First-principles data

[r2SCAN meta-GGA] HfZn2Ge2 [Cmcm]: optical absorption per unit volume of a small spherical particle in water between 400 and 700 nm = 9.6 μm²/μm³, optical absorption per unit volume of a small spherical particle in water between 700 and 1350 nm = 3.4 μm²/μm³
[r2SCAN meta-GGA] MnNi6Ir [P4/mmm]: optical absorption per unit volume of a small spherical particle in water between 400 and 700 nm = 12 μm²/μm³, optical absorption per unit volume of a small spherical particle in water between 700 and 1350 nm = 3.4 μm²/μm³
[r2SCAN meta-GGA] La2InGa2 [P4/mbm]: optical absorption per unit volume of a small spherical particle in water between 400 and 700 nm = 15 μm²/μm³, optical absorption per unit volume of a small spherical particle in water between 700 and 1350 nm = 4.4 μm²/μm³
[r2SCAN meta-GGA] Sc8CSe3S3 [R-3m]: optical absorption per unit volume of a small spherical particle in water between 400 and 700 nm = 28 μm²/μm³, optical absorption per unit volume of a small spherical particle in water between 700 and 1350 nm = 9.3 μm²/μm³
[r2SCAN meta-GGA] ThAgSn [P63/mmc]: optical absorption per unit volume of a small spherical particle in water between 400 and 700 nm = 15 μm²/μm³, optical absorption per unit volume of a small spherical particle in water between 700 and 1350 nm = 4.6 μm²/μm³
[r2SCAN meta-GGA] ScMg2Rh4In [P4/mmm]: optical absorption per unit volume of a small spherical particle in water between 400 and 700 nm = 19 μm²/μm³, optical absorption per unit volume of a small spherical particle in water between 700 and 1350 nm = 6.2 μm²/μm³
[r2SCAN meta-GGA] Zr2O [Pnnm]: optical absorption per unit volume of a small spherical particle in water between 400 and 700 nm = 14 μm²/μm³, optical absorption per unit volume of a small spherical particle in water between 700 and 1350 nm = 5.6 μm²/μm³
[r2SCAN meta-GGA] CaZn7Al5 [Imm2]: optical absorption per unit volume of a small spherical particle in water between 400 and 700 nm = 6.8 μm²/μm³, optical absorption per unit volume of a small spherical particle in water between 700 and 1350 nm = 2.2 μm²/μm³